DFT results

Within vdW-DF2, YSn₃Sb₄ (space group Pm3̄m, No. 221) (remark: doubtful: the cell and its end members may not have kept one structure) is found to have an alloy formation enthalpy from the Fm3̄m parent compounds SnSb and YSb of 65.64 meV/atom.